Calculated properties

According to r2SCAN+rVV10 on r2SCAN geometries, amorphous InGaZnO4 with one added Ga atom (total charge +3, EF halfway between the band edges, sample mean over cells with the metal at each cell's lowest-energy site) (remark: not checked against measurements; a learned potential made the glass) has an incorporation energy with respect to bulk Ga of -4.17 eV and a solution energy with a gas-phase Ga atom as reference of -7.20 eV.
According to r2SCAN-D4/SMD//B3LYP-D4 with 12 explicit outer waters, the aqueous equilibrium [MoO2(O2)(OH)]⁻ + H2O2 ⇌ [MoO(O2)2(OH)(H2O)]⁻ (ligand, in any protonation state: peroxide) (remark: not checked against measurements, and ωB97M-V/SMD's mean absolute error on binding constants is 1.8 log units) has a log10(Keq) at T = 25 °C of 5.4.
At the transition-state theory on PBEsol with r2SCAN+rVV10's prefactor level, a single Ru adatom on one layer of pseudomorphic Pt on Ir(111) (remark: not checked against measurements; the added element's arrangement is assumed) shows a surface-diffusion hop rate per path, lowest-barrier direction, 25 °C of 2.5e+09 s⁻¹, a surface-diffusion hop rate per path, lowest-barrier direction, 100 °C of 9.5e+09 s⁻¹ and a surface-diffusion hop rate per path, lowest-barrier direction, 250 °C of 4.3e+10 s⁻¹.
At the rev-vdW-DF2//r2SCAN+rVV10 level, bis(ethylcyclopentadienyl)ruthenium adsorbed on a full inhibitor layer of aniline (bound by aniline + OH* → C6H6N* + H2O; 3.6 per nm²) on (0001) surface of wurtzite CoO bearing 5.7 bridging OH groups per square nanometre, representing cobalt native oxide (1.40 nm² surface unit cell) (remark: not checked against measurements; this method nearly closes the oxide's gap) shows an adsorption energy for molecular (undissociated) adsorption, negative if favorable of -0.61 eV.
According to r2SCAN ΔSCF on r2SCAN+rVV10 geometries, a C atom (in C12H30HfN3; bonded to 2 H, N, C and Hf) of the adsorbed product of the step O-H* + Hf(NEt2)4 → O-Hf(NEt2)3* + HNEt2 on hydroxylated m-HfO2(-111) slab with 2.3 singly coordinated and 2.3 bridge-bonded OH groups per nm² of surface (coverage 0.76 × 10¹⁴ cm⁻²) (remark: its lab check passed, but had no case like this; the product may have lower forms) has an EB(C 1s) (adsorbate-free surface E_vac = 0, calibrated to one experimental line) of 290.70 eV.
According to r2SCAN+rVV10, the reaction Si-N + H2O → Si-OH + H-N of one molecule with one Si-N bond in amorphous Hf2Si2O5N2 (mean over 3 typical bonds) (remark: this method missed its lab check on reaction energies; a learned potential made the glass; the search is unsure in glasses with a metal; many such bonds gave no path; at some sites the attacked bond doesn't fully break) has a ΔrE relative to the infinitely separated molecule and glass, negative if exoergic of 0.45 eV.
At the optB88-vdW//r2SCAN+rVV10 level, the reaction Mo(MeCp)(CO)2(NO) → Mo(MeCp)(CO)(NO)* + CO (Mo(MeCp)(CO)2(NO) = dicarbonyl(methylcyclopentadienyl)(nitrosyl)molybdenum) on amorphous Si3N4 with 4.3 NH2 and 4.3 NH per nm² (1.16 nm² cell) (remark: not checked against measurements; its edge-sharing tetrahedra may be unusually reactive; one patch of a glass that a learned potential made; the slab has a lower form) shows an E(adsorbed products) − E(separated reactants) of -0.10 eV, a reaction energy from the separated reactants to the separated products of 0.14 eV and a desorption energy of the gaseous by-product of 0.24 eV.
According to r2SCAN+rVV10, isolated Cu atom on defective free-standing ML GaSe (one V_Se, upper face) (remark: not checked against measurements; a trap on the path costs more to leave; from below, a trap on the path costs more to leave; leaving the opening costs more) has an energy barrier for penetration through the sheet from above, measured from the landing site of 1.34 eV and a crossing barrier from the lower face to the upper face, with the landed adatom as initial state of 0.13 eV.